First-principles data

DFT-PBEsol gives InAlN2 (P3m1) (+0.8% biaxial strain in the (0001) plane) an elastic constant C33 of 316.8 GPa, an elastic constant C44 of 63.64 GPa, an energy relative to the unstrained cell of 1.562 meV/atom, a mean in-plane stress, positive in tension of 2.455 GPa, a Poisson's ratio (Hill average) of 0.291 and a longitudinal speed of sound in a polycrystal of 6.876 km/s.

PBE0 gives cubic BP (at 20 GPa) a theoretical band gap of 2.54 eV. Experiment gives BP (zinc blende, F-43m) at ambient pressure a band gap of 2.02 eV (single crystal, 298 K, indirect, photo-emf at Au contact).